RPBE predicts that Mn diffusion along the Σ5(210)[001] STGB in fcc Cu (remark: the same calculation in r2SCAN missed its lab check) has an Arrhenius activation energy for diffusion along [001], including any point-defect formation term of 0.87 eV, an Arrhenius activation energy for diffusion along [1-20], including any point-defect formation term of 0.90 eV, a change in diffusion activation energy from bulk to boundary (direction of lowest activation energy) of -0.78 eV and an Ea,gb(min) − Ea,bulk + ΔE_seg of -0.96 eV.
DFT (PBEsol) gives S diffusion in the fcc Rh matrix, away from grain boundaries (remark: the same calculation in r2SCAN missed its lab check) an activation energy for diffusion (including any defect formation energy) of 2.50 eV.